| Compound | System | Method | Remark | Result |
|---|---|---|---|---|
| O vacancy near the interface of SiO2 on the polar faces of Al0.25Ga0.75N | 5.8 Å into the amorphous SiO2 from interface 2, the N face, (000-1), of Al0.25Ga0.75N against SiO2, at a site bonded to 2 Si, Fermi level at the VBM of Al0.25Ga0.75N, against O2 molecules | HSE06 | one site in one model; not checked against measurements | defect formation energy E_f for q = 0 5.25 eV |
| H adatom on the Ru(10-15) surface with an initial H areal density of 8.9 nm⁻² | 1.69 nm² cell | RPBE//rev-vdW-DF2 | the same calculation in rev-vdW-DF2 missed its lab check on clean surfaces | formation energy with H2(g) as the reference state -0.32 eV |
| CH3CHCH adsorbate on the silicon-terminated (111) face of CoSi2 already covered by 16.1 additional silicon atoms per square nanometer | 1.12 nm² cell | RPBE//rev-vdW-DF2 | the same calculation in rev-vdW-DF2 missed its lab check on clean surfaces | energy of formation from CH4(g) and H2(g) 2.99 eV; adsorption energy penalty vs. the clean surface (positive = weaker binding) -0.22 eV |
| Ru(PF3)(ads) on RuAl(110) with Al/Ru termination | - | r²SCAN+rVV10//rev-vdW-DF2 | the same calculation in rev-vdW-DF2 missed its lab check; the slab's lower magnetic state isn't used | ΔE_form (ref. Ru(s), HF(g), PH3(g), H2(g)) -1.58 eV |
| Zn_Hf point defect close to the interface of amorphous HfO2 on amorphous InGaZn4O7 | 1.0 Å into the amorphous HfO2 from interface 2, at a site bonded to 7 O, Fermi level at the VBM of amorphous InGaZn4O7, against hcp Zn and hcp Hf | HISS | one site in one model; includes a wider rearrangement of the stack; not converged with the cell's size; a hybrid's energy for a metal is a doubtful reference; not checked against measurements | defect formation energy E_f for q = +2 5.75 eV |
| amorphous InGaZnO4 containing an F_i defect | at a site where it rests at charge -1 as a fluoride ion, with F bonded to Zn at 1.98 Å, Zn at 2.10 Å, Zn at 2.28 Å, Fermi level at the conduction band minimum, against ½F2 | HSE06 (relaxed in HSE06) | a learned potential made the glass; not checked against measurements; one site in one model | E^f (q = -1) -3.45 eV |
| a Si vacancy near the interface of SiO2 on Si0.75Ge0.25(001) strained to Si | 2.2 Å into the Si0.75Ge0.25 from interface 1, at a site bonded to 1 Ge + 3 Si, Fermi level at the VBM of Si0.75Ge0.25, against Si | r²SCAN | one site in one model; includes a wider rearrangement of the stack; not checked against measurements | defect formation energy E_f for q = 0 1.88 eV |
| Hf(CH3O)(ads) on HfN(100) with Hf/N termination | - | r²SCAN+rVV10//rev-vdW-DF2 | the same calculation in rev-vdW-DF2 missed its lab check | ΔE_form (ref. Hf(s), CH4(g), H2O(g), H2(g)) 0.61 eV |
| atomic H adsorbed on Si-terminated PtSi(011) (axes b < a < c) precovered with 5.7 F per nm² | 1.58 nm² cell | rev-vdW-DF2 | this method missed its lab check on clean surfaces; the surface itself rearranges; the layer rearranges into a lower form than its reference; an adsorbed state may be short-lived | formation energy with H2(g) as the reference state 0.06 eV; adsorption energy penalty vs. the clean surface (positive = weaker binding) 0.70 eV |
| fluorine interstitial defect in amorphous In-Ga-Zn oxide of metal composition In:Ga:Zn = 2:3:1 | at a site where it rests at charge -1 as a fluoride ion, with F bonded to In at 2.12 Å, In at 2.17 Å, Fermi level at the conduction band minimum, against ½F2 | HSE06 (relaxed in HSE06) | a learned potential made the glass; not checked against measurements; one site in one model; includes a lasting rearrangement of the glass; the glass itself moved as HSE06 relaxed it | E^f (q = -1) -2.73 eV |
| chemisorbed H atom on acac-modified Mo(321) (ligand density 2.4 nm⁻²) | 1.67 nm² cell, acac: acetylacetonate | optB88-vdW//rev-vdW-DF2 | the same calculation in rev-vdW-DF2 missed its lab check on clean surfaces | formation energy with H2(g) as the reference state -0.74 eV |
| Ir(cyclo[C(CH2CH2)CHCHCHCH])(cod) adsorbed on Ir(100) | cod: 1,5-cyclooctadiene | RPBE//rev-vdW-DF2 | the same calculation in rev-vdW-DF2 missed its lab check; an adsorbate's ring lies on the surface, and has nearly left its metal | energy of formation from Ir(s), CH4(g) and H2(g) 16.42 eV |
| a Si vacancy near the interface of Si2N2O on Si(001) | 2.3 Å into the Si from interface 1, at a site bonded to 4 Si, Fermi level at the VBM of Si, against Si | r²SCAN | one site in one model; a nearby site is lower; a lower state of another sort isn't counted; not converged with the cell's size; not checked against measurements | defect formation energy E_f for q = -2 5.17 eV |
| TaF adsorbed on Si-terminated TaSi2(10-12) precovered with 15.7 Si per nm² | 1.53 nm² cell | RPBE//rev-vdW-DF2 | the same calculation in rev-vdW-DF2 missed its lab check on clean surfaces; the layer has a lower arrangement that the search missed; the layer is metastable | energy of formation from Ta(s), HF(g) and H2(g) -2.00 eV |
| Ir(CH2CHCH2) adsorbed on Al/Ir-terminated IrAl(110) precovered with 5.9 AlCl per nm² | 1.02 nm² cell | RPBE//rev-vdW-DF2 | the same calculation in rev-vdW-DF2 missed its lab check on clean surfaces; an adsorbed state may be short-lived | energy of formation from Ir(s), CH4(g) and H2(g) 3.13 eV; adsorption energy penalty vs. the clean surface (positive = weaker binding) -0.58 eV |
| a Si vacancy near the interface of pseudomorphic Ge on Si(001) | 2.1 Å into the Si from interface 1, at a site bonded to 4 Si, Fermi level at the VBM of Ge, against Si | HISS | one site in one model; the defect moves or rebonds away from this site; not checked against measurements | defect formation energy E_f for q = -1 3.99 eV |
| HCOO on Me-amd-precovered Rh(111) (2.5 Me-amd/nm²) | 1.57 nm² cell, Me-amd: N,N'-dimethylacetamidinate | rev-vdW-DF2 | this method missed its lab check on clean surfaces | formation energy referenced to gas-phase H2O, CH4 and H2 1.02 eV |
| CH2C(C)CH on η2-CuAl(001), Al/Cu termination, axes chosen so that b < c < a | - | optB88-vdW//rev-vdW-DF2 | the same calculation in rev-vdW-DF2 missed its lab check | energy of formation from CH4(g) and H2(g) 5.45 eV |
| fluorine interstitial defect in amorphous In-Ga-Zn oxide of metal composition In:Ga:Zn = 5:1:6 | at a site where it rests at charge -1 as a fluoride ion, with F bonded to Zn at 1.95 Å, Zn at 1.97 Å, Fermi level at the conduction band minimum, against ½F2 | HSE06 (relaxed in HSE06) | a learned potential made the glass; not checked against measurements; one site in one model; includes a lasting rearrangement of the glass | E^f (q = -1) -2.86 eV |
| SiHOC(CH3)(CHC(CH3)(O)) adsorbed on Pt(111) | - | r²SCAN+rVV10//rev-vdW-DF2 | the same calculation in rev-vdW-DF2 missed its lab check | formation energy ΔEf with respect to gaseous CH4, H2O, SiH4 and H2 1.93 eV |
| CHNH* on Al-terminated D0₂₃ (tI16) ZrAl3(110) | - | rev-vdW-DF2 | this method missed its lab check | formation energy referenced to gas-phase CH4, NH3 and H2 0.92 eV |
| V_Ga near the SiO2/GaN interface on the polar faces of GaN | 3.9 Å into the GaN from interface 2, the N face, (000-1), of GaN against SiO2, at a site bonded to 4 N, Fermi level at the VBM of GaN, against α-Ga | r²SCAN | one site in one model; the defect moves or rebonds away from this site; not checked against measurements | defect formation energy E_f for q = +1 7.30 eV |
| SiH2I on the Si-terminated (112) surface of tetragonal MoSi2 bearing 4.0 N(CH3)2 species per nm² | 1.24 nm² cell | r²SCAN+rVV10//rev-vdW-DF2 | the same calculation in rev-vdW-DF2 missed its lab check on clean surfaces | formation energy referenced to gas-phase SiH4, HI and H2 -1.29 eV; adsorption energy penalty vs. the clean surface (positive = weaker binding) 0.53 eV |
| hydrogen atom adsorbed on Al/Co-terminated CoAl (110) with Al precoverage of 13.2 per nm² | 0.91 nm² cell | r²SCAN+rVV10//rev-vdW-DF2 | the same calculation in rev-vdW-DF2 missed its lab check on clean surfaces; the surface itself rearranges; the slab's lower magnetic state isn't used | formation energy with H2(g) as the reference state -0.46 eV; adsorption energy penalty vs. the clean surface (positive = weaker binding) 0.39 eV |
| near-interfacial V_N in an amorphous Al2O3/Si3N4 bilayer, both layers amorphous | 4.1 Å into the amorphous Si3N4 from interface 2, at a site bonded to 2 Si, Fermi level at the VBM of amorphous Si3N4, against N2 molecules | HISS | one site in one model; its rebonding leaves an atom further out short of a bond; not converged with the cell's size; not checked against measurements | defect formation energy E_f for q = +3 -2.10 eV |
| atomic Si adsorbed on Co/Si-terminated CoSi(100) precovered with 13.7 Si per nm² | 1.17 nm² cell | r²SCAN+rVV10//rev-vdW-DF2 | the same calculation in rev-vdW-DF2 missed its lab check on clean surfaces; the surface itself rearranges; the slab's lower magnetic state isn't used | energy of formation from SiH4(g) and H2(g) 0.27 eV; adsorption energy penalty vs. the clean surface (positive = weaker binding) 0.53 eV |
| SiN(CH3)2 on the Ni/Si-terminated NiSi(010) surface (b < a < c setting) | - | RPBE//rev-vdW-DF2 | the same calculation in rev-vdW-DF2 missed its lab check | formation energy ΔEf with respect to gaseous CH4, NH3, SiH4 and H2 1.60 eV |
| SiH2I on Ru/Si-terminated RuSi(110) (CsCl type) with 5.1 I/nm² precoverage | 0.97 nm² cell | rev-vdW-DF2 | this method missed its lab check on clean surfaces | formation energy referenced to gas-phase SiH4, HI and H2 -1.41 eV; adsorption energy penalty vs. the clean surface (positive = weaker binding) 0.89 eV |
| an N vacancy near the interface of Si3N4 on GaN(1-100) | 3.4 Å into the GaN from interface 2, at a site bonded to 4 Ga, Fermi level at the VBM of GaN, against N2 molecules | r²SCAN | one site in one model; not checked against measurements | defect formation energy E_f for q = +1 1.90 eV; defect formation energy E_f for q = 0 4.09 eV; defect formation energy E_f for q = -1 6.48 eV |
| interstitial H near the interface of Si3N4 on the polar faces of Al0.25Ga0.75N | 2.0 Å into the amorphous Si3N4 from interface 2, the N face, (000-1), of Al0.25Ga0.75N against Si3N4, bonded to 1 N at charge +1, bonded to 1 N at charge -1, Fermi level at the VBM of Al0.25Ga0.75N, against H2 molecules | HISS | one site in one model; the defect moves or rebonds away from this site; the H stays a proton, with its electrons on the stack's own atoms; not checked against measurements | defect formation energy E_f for q = 0 0.18 eV |
| a-In-Si-O (In:Si = 14:1) containing an H_i defect | mean over sites, Fermi level at the conduction band minimum, against ½H2 | r²SCAN | a learned potential made the glass; not checked against measurements; some of its traps are shallow in r2SCAN, and may ionise in a larger cell | E^f (q = -1) 1.37 eV |
| O vacancy near the interface of HfO2/SiO2 on Si(110) | 0.2 Å into the amorphous SiO2 from interface 1, the upper (110) face of Si against SiO2, at a site bonded to 2 Si, Fermi level at the VBM of Si, against O2 molecules | HSE06 | one site in one model; not converged with the cell's size; not checked against measurements | defect formation energy E_f for q = +2 6.53 eV; defect formation energy E_f for q = -2 8.68 eV |